We ran DFT-HSE06 on NbCoCu₄ [#216] (on the lattice of NbIrCu4) (remark: doubtful) and found that its longitudinal wave velocity of the polycrystalline aggregate is 5.557 km/s, its vt (polycrystal) is 2.998 km/s and its Debye temperature from elastic wave velocities is 426.7 K.
We ran DFT-PBEsol on Ag₂Sb₂MnTe₆ [#12] and found that its longitudinal wave velocity of the polycrystalline aggregate is 3.178 km/s, its vt (polycrystal) is 1.641 km/s and its Debye temperature from elastic wave velocities is 181.8 K.
When Ti3MnPt12 [Im-3m] (on the lattice of MnCr3Pt12) is calculated with MACE-MPA-0 (machine-learned potential), the longitudinal wave velocity of the polycrystalline aggregate is 4.894 km/s, the vt (polycrystal) is 2.559 km/s and the Debye temperature from elastic wave velocities is 344.8 K.
We ran DFT-PBEsol on Ru2CuAl6 [C2/c] and found that its longitudinal wave velocity of the polycrystalline aggregate is 5.731 km/s, its vt (polycrystal) is 2.583 km/s and its Debye temperature from elastic wave velocities is 341.8 K.
When Pd7Hg [Fm-3m] is calculated with DFT-PBEsol, the longitudinal wave velocity of the polycrystalline aggregate is 4.477 km/s, the vt (polycrystal) is 2.031 km/s and the Debye temperature from elastic wave velocities is 275.6 K.
We ran DFT-PBEsol on Pt₂Pd₃Ni₃ [#47] (on the lattice of Fe2Pd3Ni3) and found that its longitudinal wave velocity of the polycrystalline aggregate is 5.562 km/s, its vt (polycrystal) is 2.691 km/s and its Debye temperature from elastic wave velocities is 389.3 K.
We ran DFT-PBEsol on AgMnSnSe₄ [#74] and found that its longitudinal wave velocity of the polycrystalline aggregate is 3.746 km/s, its vt (polycrystal) is 1.834 km/s and its Debye temperature from elastic wave velocities is 216.0 K.
When Rh₃GaC [#221] is calculated with DFT-r2SCAN, the longitudinal wave velocity of the polycrystalline aggregate is 5.881 km/s, the vt (polycrystal) is 2.846 km/s and the Debye temperature from elastic wave velocities is 405.7 K.
When SnGe [P63mc] is calculated with DFT-PBEsol, the longitudinal wave velocity of the polycrystalline aggregate is 4.141 km/s, the vt (polycrystal) is 2.391 km/s and the Debye temperature from elastic wave velocities is 258.6 K.
When Ba₂NbMoO₆ [#225] is calculated with MACE-MPA-0 (machine-learned potential) (remark: not the ground state), the longitudinal wave velocity of the polycrystalline aggregate is 6.094 km/s, the vt (polycrystal) is 3.303 km/s and the Debye temperature from elastic wave velocities is 449.4 K.
We ran PET-MAD-S 1.6 (machine-learned potential) on Ag3SeH [Pm-3m] and found that its longitudinal wave velocity of the polycrystalline aggregate is 3.378 km/s, its vt (polycrystal) is 1.086 km/s and its Debye temperature from elastic wave velocities is 147.1 K.
We ran PET-OMat-S (machine-learned potential) on Mo₃IrN [#221] (on the lattice of Cr3IrN) and found that its longitudinal wave velocity of the polycrystalline aggregate is 8.478 km/s, its vt (polycrystal) is 4.350 km/s and its Debye temperature from elastic wave velocities is 650.1 K.
When BaRhSi [P213] is calculated with PET-OMat-S (machine-learned potential), the longitudinal wave velocity of the polycrystalline aggregate is 4.011 km/s, the vt (polycrystal) is 1.821 km/s and the Debye temperature from elastic wave velocities is 209.6 K.
When VW [#221] is calculated with DFT-r2SCAN, the longitudinal wave velocity of the polycrystalline aggregate is 4.945 km/s, the vt (polycrystal) is 1.995 km/s and the Debye temperature from elastic wave velocities is 276.4 K.
When Ba2ZnWO6 [Fm-3m] is calculated with MACE-MPA-0 (machine-learned potential), the longitudinal wave velocity of the polycrystalline aggregate is 4.876 km/s, the vt (polycrystal) is 2.492 km/s and the Debye temperature from elastic wave velocities is 344.2 K.
When FeIr₂Zn [#123] is calculated with SOGGA (remark: not the ground state), the longitudinal wave velocity of the polycrystalline aggregate is 5.026 km/s, the vt (polycrystal) is 2.677 km/s and the Debye temperature from elastic wave velocities is 379.6 K.